Calculated properties

C₅Si₃Sn₂ (No. 160), neutral C monovacancy (site 4 of 5), relative to the pure elements, supercell of 30 atoms by GGA-PBEsol -> defect formation enthalpy ΔHf 3.6 eV
AsIn₂P (No. 156), neutral In self-interstitial, relative to the pure elements, supercell of 32 atoms by PET-OMat-S (machine-learned potential) -> defect formation enthalpy ΔHf 1.8 eV
AlNbO₄ (No. 119), neutral O self-interstitial, relative to the pure elements, supercell of 30 atoms by GGA-PBEsol -> defect formation enthalpy ΔHf 1.1 eV
AlGaIn₂N₄ (No. 82), neutral In antisite on the Ga site, relative to the pure elements, supercell of 32 atoms by GGA-PBEsol -> defect formation enthalpy ΔHf 1.4 eV
ZrNbCN (R3m), neutral C vacancy, 28-atom cell, from the pure elements by SevenNet-0 (machine-learned potential) -> defect formation enthalpy ΔHf 1.2 eV
Si₄TiW (No. 22), neutral W monovacancy, relative to the pure elements, supercell of 36 atoms by rev-vdW-DF2 (remark: doubtful: it includes the strain energy of another functional's geometry) -> defect formation enthalpy ΔHf 2.3 eV
Al₉Nb₂Ti (No. 12), neutral C in an interstitial position, relative to the pure elements, supercell of 36 atoms by AM05 (remark: doubtful: it includes the strain energy of another functional's geometry) -> defect formation enthalpy ΔHf 0.9 eV
As₂Mg₄P₂Pb (No. 123), neutral F in an interstitial position, relative to the pure elements, supercell of 36 atoms by r²SCAN -> defect formation enthalpy ΔHf -2.7 eV